According to PBE, C54 Si2Ti has a longest distance from Ti to its first shell of neighbours of 2.787 Å.